Computed values

SrAlSi (P-6m2) was studied in PBEsol + Boltzmann transport with electron-phonon scattering (remark: the same calculation in r2SCAN missed its lab check on Hall coefficients for a constant mean free path; the functionals disagree on the Hall coefficient's sign), where its ordinary Hall effect (OHE) coefficient in a weak a-axis magnetic field at 295 K (negative for electrons) equals 1.05 ×10⁻¹⁰ m³/C, its 295 K low-field ordinary Hall coefficient (B along c, electrons negative, holes positive) equals -2.42 ×10⁻¹⁰ m³/C and its ordinary RH at 295 K (low-field limit, directional average, negative if electron-like) equals -0.105 ×10⁻¹⁰ m³/C.
Cd3In (Pm-3m) (r2SCAN structure) was studied in PBEsol + Boltzmann transport with a constant mean free path (remark: the same calculation in r2SCAN missed its lab check; the lattice has imaginary phonons at 295 K in one or more functionals), where its low-field ordinary Hall constant at 295 K (positive if hole-like) equals -0.256 ×10⁻¹⁰ m³/C.
As3La4 (I-43d) (r2SCAN-optimized geometry) was studied in r2SCAN + Boltzmann transport with a constant mean free path (remark: this method missed its lab check; without dispersion, so weakly bound layers or chains may lie too far apart; the mean Hall coefficient's sign depends on the scattering that is assumed; the bands' parts of the mean Hall coefficient nearly cancel, so unequal scattering could change even its sign), where its low-field ordinary Hall constant at 295 K (positive if hole-like) equals -1.20 ×10⁻¹⁰ m³/C.
Al3LaNi2 (Cmcm) (crystal structure from r²SCAN, lattice constants ordered c < b < a) was studied in r2SCAN+SOC + Boltzmann transport with a constant relaxation time (remark: the same calculation in r2SCAN missed its lab check on Hall coefficients for a constant mean free path; the mean Hall coefficient's sign depends on the scattering that is assumed), where its ordinary Hall effect (OHE) coefficient in a weak a-axis magnetic field at 295 K (negative for electrons) equals 5.29 ×10⁻¹⁰ m³/C, its normal Hall coefficient at 295 K (low field along b, negative for n-type conduction) equals 3.87 ×10⁻¹⁰ m³/C, its 295 K low-field ordinary Hall coefficient (B along c, electrons negative, holes positive) equals -4.93 ×10⁻¹⁰ m³/C and its ordinary RH at 295 K (low-field limit, directional average, negative if electron-like) equals 1.41 ×10⁻¹⁰ m³/C.
Within LAK + Boltzmann transport with a constant relaxation time, C14 Os2Y (r2SCAN-optimized geometry) (remark: the same calculation in r2SCAN missed its lab check on Hall coefficients for a constant mean free path; a component's sign depends on the scattering that is assumed) is found to have an ordinary Hall effect (OHE) coefficient in a weak a-axis magnetic field at 295 K (negative for electrons) of 2.21 ×10⁻¹⁰ m³/C, a 295 K low-field ordinary Hall coefficient (B along c, electrons negative, holes positive) of -0.661 ×10⁻¹⁰ m³/C and an ordinary RH at 295 K (low-field limit, directional average, negative if electron-like) of 1.25 ×10⁻¹⁰ m³/C.
Within PBEsol + Boltzmann transport with a constant mean free path, Cu4Sn4Y3 (Immm) (relaxed using the r2SCAN functional, a the shortest axis and c the longest) (remark: the same calculation in r2SCAN missed its lab check; so anisotropic that a polycrystal's value can lie far from the mean) is found to have an ordinary Hall effect (OHE) coefficient in a weak a-axis magnetic field at 295 K (negative for electrons) of 6.69 ×10⁻¹⁰ m³/C, a normal Hall coefficient at 295 K (low field along b, negative for n-type conduction) of 7.34 ×10⁻¹⁰ m³/C, a 295 K low-field ordinary Hall coefficient (B along c, electrons negative, holes positive) of 14.0 ×10⁻¹⁰ m³/C and an ordinary RH at 295 K (low-field limit, directional average, negative if electron-like) of 9.33 ×10⁻¹⁰ m³/C.
CoNb4P (P4/mcc) (r2SCAN-optimized geometry) was studied in PBEsol + Boltzmann transport with a constant relaxation time (remark: the same calculation in r2SCAN missed its lab check on Hall coefficients for a constant mean free path; the mean Hall coefficient's sign depends on the scattering that is assumed), where its ordinary Hall effect (OHE) coefficient in a weak a-axis magnetic field at 295 K (negative for electrons) equals -2.35 ×10⁻¹⁰ m³/C, its 295 K low-field ordinary Hall coefficient (B along c, electrons negative, holes positive) equals 1.28 ×10⁻¹⁰ m³/C and its ordinary RH at 295 K (low-field limit, directional average, negative if electron-like) equals -1.14 ×10⁻¹⁰ m³/C.
Within r2SCAN+SOC + Boltzmann transport with a constant relaxation time, AsPb2Pd3 (Cmc21) (crystal structure from r²SCAN, lattice constants ordered c < b < a) (remark: the same calculation in r2SCAN missed its lab check on Hall coefficients for a constant mean free path) is found to have an ordinary Hall effect (OHE) coefficient in a weak a-axis magnetic field at 295 K (negative for electrons) of -4.16 ×10⁻¹⁰ m³/C, a normal Hall coefficient at 295 K (low field along b, negative for n-type conduction) of -0.933 ×10⁻¹⁰ m³/C, a 295 K low-field ordinary Hall coefficient (B along c, electrons negative, holes positive) of -5.42 ×10⁻¹⁰ m³/C and an ordinary RH at 295 K (low-field limit, directional average, negative if electron-like) of -3.50 ×10⁻¹⁰ m³/C.
Hf2Ni3Si4 (Cmce) (DFT-r2SCAN optimised structure, a0 < c0 < b0) was studied in HSE06 + Boltzmann transport with a constant relaxation time (remark: the same calculation in r2SCAN missed its lab check on Hall coefficients for a constant mean free path; a component's sign depends on the scattering that is assumed; so anisotropic that a polycrystal's value can lie far from the mean), where its ordinary Hall effect (OHE) coefficient in a weak a-axis magnetic field at 295 K (negative for electrons) equals 14.8 ×10⁻¹⁰ m³/C, its normal Hall coefficient at 295 K (low field along b, negative for n-type conduction) equals 2.67 ×10⁻¹⁰ m³/C, its 295 K low-field ordinary Hall coefficient (B along c, electrons negative, holes positive) equals 1.61 ×10⁻¹⁰ m³/C and its ordinary RH at 295 K (low-field limit, directional average, negative if electron-like) equals 6.35 ×10⁻¹⁰ m³/C.
Within r2SCAN+SOC + Boltzmann transport with a constant mean free path, Ir3La (R-3m) (r2SCAN-optimized geometry) (remark: the same calculation in r2SCAN missed its lab check) is found to have an ordinary Hall effect (OHE) coefficient in a weak a-axis magnetic field at 295 K (negative for electrons) of 1.88 ×10⁻¹⁰ m³/C, a 295 K low-field ordinary Hall coefficient (B along c, electrons negative, holes positive) of -0.450 ×10⁻¹⁰ m³/C and an ordinary RH at 295 K (low-field limit, directional average, negative if electron-like) of 1.10 ×10⁻¹⁰ m³/C.
Within PBEsol + Boltzmann transport with a constant relaxation time, Cu8Rb3Se6 (C2/m) (relaxed using the r2SCAN functional, b the shortest axis and a the longest) (remark: the same calculation in r2SCAN missed its lab check on Hall coefficients for a constant mean free path; so anisotropic that a polycrystal's value can lie far from the mean) is found to have an ordinary RH at 295 K (low-field limit, directional average, negative if electron-like) of 5.50 ×10⁻¹⁰ m³/C.
CrB-type CaSi (Cmcm) (r2SCAN structure, axes c < a < b) was studied in r2SCAN + Boltzmann transport with a constant mean free path (remark: this method missed its lab check; the mean Hall coefficient's sign depends on the scattering that is assumed; the bands' parts of the mean Hall coefficient nearly cancel, so unequal scattering could change even its sign; so anisotropic that a polycrystal's value can lie far from the mean), where its ordinary Hall effect (OHE) coefficient in a weak a-axis magnetic field at 295 K (negative for electrons) equals -14.0 ×10⁻¹⁰ m³/C, its normal Hall coefficient at 295 K (low field along b, negative for n-type conduction) equals 6.89 ×10⁻¹⁰ m³/C, its 295 K low-field ordinary Hall coefficient (B along c, electrons negative, holes positive) equals -0.987 ×10⁻¹⁰ m³/C and its ordinary RH at 295 K (low-field limit, directional average, negative if electron-like) equals -2.68 ×10⁻¹⁰ m³/C.
Hf5Sb3Zn (P63/mcm) (r2SCAN-optimized geometry) was studied in HSE06 + Boltzmann transport with a constant relaxation time (remark: the same calculation in r2SCAN missed its lab check on Hall coefficients for a constant mean free path), where its ordinary Hall effect (OHE) coefficient in a weak a-axis magnetic field at 295 K (negative for electrons) equals 7.26 ×10⁻¹⁰ m³/C, its 295 K low-field ordinary Hall coefficient (B along c, electrons negative, holes positive) equals -17.3 ×10⁻¹⁰ m³/C and its ordinary RH at 295 K (low-field limit, directional average, negative if electron-like) equals -0.944 ×10⁻¹⁰ m³/C.
Ga5Ta6 (P63/mmc) (r2SCAN-optimized geometry) was studied in r2SCAN + Boltzmann transport with a constant relaxation time (remark: this method missed its lab check on Hall coefficients for a constant mean free path), where its ordinary Hall effect (OHE) coefficient in a weak a-axis magnetic field at 295 K (negative for electrons) equals 9.65 ×10⁻¹⁰ m³/C, its 295 K low-field ordinary Hall coefficient (B along c, electrons negative, holes positive) equals 6.56 ×10⁻¹⁰ m³/C and its ordinary RH at 295 K (low-field limit, directional average, negative if electron-like) equals 8.62 ×10⁻¹⁰ m³/C.
δ-H2Zr (Fm-3m) (r2SCAN-optimized geometry) was studied in HSE06 + Boltzmann transport with a constant relaxation time (remark: the same calculation in r2SCAN missed its lab check on Hall coefficients for a constant mean free path; the lattice has imaginary phonons at 295 K in one or more functionals), where its low-field ordinary Hall constant at 295 K (positive if hole-like) equals -1.20 ×10⁻¹⁰ m³/C.
Within r2SCAN + Boltzmann transport with a constant relaxation time, Mo2Ni6P3 (Pmmn) (DFT-r2SCAN optimised structure, a0 < c0 < b0) (remark: this method missed its lab check on Hall coefficients for a constant mean free path) is found to have an ordinary Hall effect (OHE) coefficient in a weak a-axis magnetic field at 295 K (negative for electrons) of 0.364 ×10⁻¹⁰ m³/C, a normal Hall coefficient at 295 K (low field along b, negative for n-type conduction) of 7.28 ×10⁻¹⁰ m³/C, a 295 K low-field ordinary Hall coefficient (B along c, electrons negative, holes positive) of 2.55 ×10⁻¹⁰ m³/C and an ordinary RH at 295 K (low-field limit, directional average, negative if electron-like) of 3.40 ×10⁻¹⁰ m³/C.
AlAu4 (P213) (r2SCAN-optimized geometry) was studied in r2SCAN + Boltzmann transport with a constant mean free path (remark: this method missed its lab check; the mean Hall coefficient's sign depends on the scattering that is assumed; the bands' parts of the mean Hall coefficient nearly cancel, so unequal scattering could change even its sign), where its low-field ordinary Hall constant at 295 K (positive if hole-like) equals 0.961 ×10⁻¹⁰ m³/C.
GeNi2Zn3 (Fd-3m) (r2SCAN-optimized geometry) was studied in r2SCAN + Boltzmann transport with a constant relaxation time (remark: this method missed its lab check on Hall coefficients for a constant mean free path), where its low-field ordinary Hall constant at 295 K (positive if hole-like) equals 2.30 ×10⁻¹⁰ m³/C.
Within r2SCAN+SOC + Boltzmann transport with a constant mean free path, Be12W (I4/mmm) (r2SCAN-optimized geometry) (remark: the same calculation in r2SCAN missed its lab check; a component's sign depends on the scattering that is assumed) is found to have an ordinary Hall effect (OHE) coefficient in a weak a-axis magnetic field at 295 K (negative for electrons) of -0.398 ×10⁻¹⁰ m³/C, a 295 K low-field ordinary Hall coefficient (B along c, electrons negative, holes positive) of 3.27 ×10⁻¹⁰ m³/C and an ordinary RH at 295 K (low-field limit, directional average, negative if electron-like) of 0.825 ×10⁻¹⁰ m³/C.
CRu3Zr (Pm-3m) (r2SCAN-optimized geometry) was studied in PBEsol + Boltzmann transport with a constant mean free path (remark: the same calculation in r2SCAN missed its lab check; the mean Hall coefficient's sign depends on the scattering that is assumed), where its low-field ordinary Hall constant at 295 K (positive if hole-like) equals -0.186 ×10⁻¹⁰ m³/C.
Within r2SCAN+SOC + Boltzmann transport with a constant mean free path, Ga2Li3 (R-3m) (r2SCAN-optimized geometry) (remark: the same calculation in r2SCAN missed its lab check) is found to have an ordinary Hall effect (OHE) coefficient in a weak a-axis magnetic field at 295 K (negative for electrons) of 2.02 ×10⁻¹⁰ m³/C, a 295 K low-field ordinary Hall coefficient (B along c, electrons negative, holes positive) of 5.54 ×10⁻¹⁰ m³/C and an ordinary RH at 295 K (low-field limit, directional average, negative if electron-like) of 3.19 ×10⁻¹⁰ m³/C.
NW2 (I41/amd) (r2SCAN-optimized geometry) was studied in r2SCAN+SOC + Boltzmann transport with a constant mean free path (remark: the same calculation in r2SCAN missed its lab check; the lattice has imaginary phonons at 295 K in one or more functionals), where its ordinary Hall effect (OHE) coefficient in a weak a-axis magnetic field at 295 K (negative for electrons) equals -2.36 ×10⁻¹⁰ m³/C, its 295 K low-field ordinary Hall coefficient (B along c, electrons negative, holes positive) equals -1.65 ×10⁻¹⁰ m³/C and its ordinary RH at 295 K (low-field limit, directional average, negative if electron-like) equals -2.13 ×10⁻¹⁰ m³/C.
MgNi2P (Pnma) (crystal structure from r²SCAN, lattice constants ordered c < b < a) was studied in PBEsol + Boltzmann transport with a constant relaxation time (remark: the same calculation in r2SCAN missed its lab check on Hall coefficients for a constant mean free path; a component's sign depends on the scattering that is assumed; so anisotropic that a polycrystal's value can lie far from the mean), where its ordinary Hall effect (OHE) coefficient in a weak a-axis magnetic field at 295 K (negative for electrons) equals -2.61 ×10⁻¹⁰ m³/C, its normal Hall coefficient at 295 K (low field along b, negative for n-type conduction) equals -0.725 ×10⁻¹⁰ m³/C, its 295 K low-field ordinary Hall coefficient (B along c, electrons negative, holes positive) equals -3.87 ×10⁻¹⁰ m³/C and its ordinary RH at 295 K (low-field limit, directional average, negative if electron-like) equals -2.40 ×10⁻¹⁰ m³/C.
Within r2SCAN + Boltzmann transport with a constant mean free path, CaPd2Si2 (I4/mmm) (r2SCAN-optimized geometry) (remark: this method missed its lab check; a component's sign depends on the scattering that is assumed; the bands' parts of the mean Hall coefficient nearly cancel, so unequal scattering could change even its sign) is found to have an ordinary Hall effect (OHE) coefficient in a weak a-axis magnetic field at 295 K (negative for electrons) of 0.431 ×10⁻¹⁰ m³/C, a 295 K low-field ordinary Hall coefficient (B along c, electrons negative, holes positive) of 0.560 ×10⁻¹⁰ m³/C and an ordinary RH at 295 K (low-field limit, directional average, negative if electron-like) of 0.474 ×10⁻¹⁰ m³/C.
Ni3Ti-type Pd3Ti (r2SCAN-optimized geometry) was studied in r2SCAN + Boltzmann transport with a constant relaxation time (remark: this method missed its lab check on Hall coefficients for a constant mean free path), where its ordinary Hall effect (OHE) coefficient in a weak a-axis magnetic field at 295 K (negative for electrons) equals 24.8 ×10⁻¹⁰ m³/C, its 295 K low-field ordinary Hall coefficient (B along c, electrons negative, holes positive) equals 39.9 ×10⁻¹⁰ m³/C and its ordinary RH at 295 K (low-field limit, directional average, negative if electron-like) equals 29.8 ×10⁻¹⁰ m³/C.
Within r2SCAN+SOC + Boltzmann transport with a constant mean free path, InMg3 (R-3m) (r2SCAN-optimized geometry) (remark: the same calculation in r2SCAN missed its lab check) is found to have an ordinary Hall effect (OHE) coefficient in a weak a-axis magnetic field at 295 K (negative for electrons) of 1.27 ×10⁻¹⁰ m³/C, a 295 K low-field ordinary Hall coefficient (B along c, electrons negative, holes positive) of -2.29 ×10⁻¹⁰ m³/C and an ordinary RH at 295 K (low-field limit, directional average, negative if electron-like) of 0.080 ×10⁻¹⁰ m³/C.
LiIrGa2 (Fm-3m) (r2SCAN structure) was studied in r2SCAN + Boltzmann transport with a constant mean free path (remark: this method missed its lab check), where its low-field ordinary Hall constant at 295 K (positive if hole-like) equals 0.400 ×10⁻¹⁰ m³/C.
Al2Pd (Fm-3m) (r2SCAN-optimized geometry) was studied in LAK + Boltzmann transport with a constant relaxation time (remark: the same calculation in r2SCAN missed its lab check on Hall coefficients for a constant mean free path), where its low-field ordinary Hall constant at 295 K (positive if hole-like) equals 0.707 ×10⁻¹⁰ m³/C.
LaMgSi2 (I41/amd) (r2SCAN-optimized geometry) was studied in r2SCAN + Boltzmann transport with a constant relaxation time (remark: this method missed its lab check on Hall coefficients for a constant mean free path; so anisotropic that a polycrystal's value can lie far from the mean), where its ordinary Hall effect (OHE) coefficient in a weak a-axis magnetic field at 295 K (negative for electrons) equals -3.45 ×10⁻¹⁰ m³/C, its 295 K low-field ordinary Hall coefficient (B along c, electrons negative, holes positive) equals -4.42 ×10⁻¹⁰ m³/C and its ordinary RH at 295 K (low-field limit, directional average, negative if electron-like) equals -3.78 ×10⁻¹⁰ m³/C.
IrLa4Mg (F-43m) (r2SCAN-optimized geometry) was studied in LAK + Boltzmann transport with a constant relaxation time (remark: the same calculation in r2SCAN missed its lab check on Hall coefficients for a constant mean free path), where its low-field ordinary Hall constant at 295 K (positive if hole-like) equals -21.4 ×10⁻¹⁰ m³/C.
SrNi2Sb2 (I4/mmm) (r2SCAN structure) was studied in PBEsol + Boltzmann transport with a constant relaxation time (remark: the same calculation in r2SCAN missed its lab check on Hall coefficients for a constant mean free path), where its ordinary Hall effect (OHE) coefficient in a weak a-axis magnetic field at 295 K (negative for electrons) equals 2.58 ×10⁻¹⁰ m³/C, its 295 K low-field ordinary Hall coefficient (B along c, electrons negative, holes positive) equals -0.418 ×10⁻¹⁰ m³/C and its ordinary RH at 295 K (low-field limit, directional average, negative if electron-like) equals 1.58 ×10⁻¹⁰ m³/C.
Rh2Y (Fd-3m) (r2SCAN-optimized geometry) was studied in HSE06 + Boltzmann transport with a constant mean free path (remark: the same calculation in r2SCAN missed its lab check), where its low-field ordinary Hall constant at 295 K (positive if hole-like) equals 1.47 ×10⁻¹⁰ m³/C.